TiTaN2 (P4/mmm)
functional: r2SCAN
remark: has imaginary modes
largest imaginary phonon frequency: -37 cm^-1
phonon cutoff frequency: 638 cm^-1

BaCu3Ti4O12 (Im-3)
functional: r2SCAN
remark: has imaginary modes
largest imaginary phonon frequency: -89 cm^-1
phonon cutoff frequency: 718 cm^-1

Sn3Sb2Se6 (P-3)
functional: r2SCAN+rVV10
remark: has imaginary modes
largest imaginary phonon frequency: -12 cm^-1

SrNb2O3(PO4)2 (R-3m)
functional: r2SCAN
remark: has imaginary modes
largest imaginary phonon frequency: -110 cm^-1
phonon cutoff frequency: 1219 cm^-1
highest longitudinal-optic mode frequency at the Brillouin zone centre: 1219 cm^-1

Li(NH3)BH4 (Pnma)
functional: r2SCAN+rVV10
remark: has imaginary modes
largest imaginary phonon frequency: -99 cm^-1
phonon cutoff frequency: 3552 cm^-1

pyrochlore La2Ti2O7
functional: r2SCAN
remark: has imaginary modes
largest imaginary phonon frequency: -98 cm^-1
phonon cutoff frequency: 740 cm^-1

CrSiPO (P4/nmm)
functional: r2SCAN
remark: has imaginary modes
largest imaginary phonon frequency: -51 cm^-1
phonon cutoff frequency: 576 cm^-1

Ca2GeSe3 (Immm)
functional: r2SCAN+rVV10
remark: has imaginary modes
largest imaginary phonon frequency: -119 cm^-1
phonon cutoff frequency: 256 cm^-1
highest longitudinal-optic mode frequency at the Brillouin zone centre: 256 cm^-1

Lu2CuO4 (I4/mmm)
functional: r2SCAN
remark: has imaginary modes
largest imaginary phonon frequency: -230 cm^-1
phonon cutoff frequency: 696 cm^-1
highest longitudinal-optic mode frequency at the Brillouin zone centre: 696 cm^-1

LaAg2CuF8 (P-1)
functional: r2SCAN
remark: has imaginary modes
largest imaginary phonon frequency: -34 cm^-1

MgNb2O6 (C2/m)
functional: r2SCAN
remark: has imaginary modes
largest imaginary phonon frequency: -91 cm^-1
phonon cutoff frequency: 909 cm^-1
highest longitudinal-optic mode frequency at the Brillouin zone centre: 906 cm^-1

Bi2(SO4)3 (R-3)
functional: r2SCAN
remark: has imaginary modes
largest imaginary phonon frequency: -15 cm^-1
phonon cutoff frequency: 1223 cm^-1
highest longitudinal-optic mode frequency at the Brillouin zone centre: 1223 cm^-1

Ag3CrF8 (C222)
functional: r2SCAN+U
remark: has imaginary modes
largest imaginary phonon frequency: -19 cm^-1

Sr2CuF7 (C2/c)
functional: r2SCAN
remark: has imaginary modes
largest imaginary phonon frequency: -15 cm^-1
phonon cutoff frequency: 687 cm^-1
highest longitudinal-optic mode frequency at the Brillouin zone centre: 682 cm^-1

CaSi6N8 (Imm2)
functional: r2SCAN
remark: has imaginary modes
largest imaginary phonon frequency: -45 cm^-1
phonon cutoff frequency: 1164 cm^-1
highest longitudinal-optic mode frequency at the Brillouin zone centre: 1164 cm^-1

Sr2BiScO6 (Fm-3m)
functional: r2SCAN
remark: has imaginary modes
largest imaginary phonon frequency: -173 cm^-1
phonon cutoff frequency: 781 cm^-1